{"compound": "NPdTi2", "space_group": "No. 160", "method": "r2SCAN", "colour CIELAB (L*)": 77, "colour CIELAB (a*)": 6, "colour CIELAB (b*)": 4, "colour CIELAB (C*)": 7}
{"compound": "FrCmS2", "space_group": "No. 166", "method": "r2SCAN+rVV10", "distance to the next valence band of its spin [eV]": 0.01}
{"compound": "O6Ti2W", "space_group": "No. 12", "method": "r2SCAN+U", "sizes of spin moments (with spin-orbit coupling, W) [μB]": 0.91, "net spin moment (with spin-orbit coupling) [μB per formula unit]": 1.95}
{"compound": "Ge3La2Ni4Rh", "space_group": "No. 115", "method": "r2SCAN", "mean Bader basin volume (La) [Å³]": 20.3, "mean Bader basin volume (Ni) [Å³]": 14.3, "mean Bader basin volume (Rh) [Å³]": 18.6, "mean Bader basin volume (Ge) [Å³]": 17.8}
{"compound": "Y2CoGa8", "space_group": "P4/mmm", "method": "r2SCAN", "states at the Fermi level [per eV per atom]": 0.33}
{"compound": "Pd8Cu2In", "space_group": "C2/m", "method": "r2SCAN", "mean Bader charge (Pd) [e]": -0.18, "mean Bader charge (Cu) [e]": 0.27, "mean Bader charge (In) [e]": 0.88}
{"compound": "Ag2Cs2HfS4", "space_group": "No. 21", "method": "r2SCAN+rVV10", "energy above hull [meV/atom]": 0.0, "cohesive energy [eV/atom]": 4.22, "density [g/cm³]": 5.11, "formation energy with spin-orbit coupling [eV/atom]": -1.233}
{"compound": "Cl2HY", "space_group": "No. 194", "method": "r2SCAN+rVV10", "calculated least direct gap [eV]": 4.67}